DFT results

ordered Hf0.5Zr4.5Ga3O (Amm2), near configuration / PET-MAD-S 1.6 (machine-learned potential) / pair binding energy (negative = bound) 0.002 eV
BGe5N8 (Cc), middle pair / PBEsol (remark: doubtful: the cell, or its vacuum, may be too small for this result) / pair binding energy (negative = bound) -0.703 eV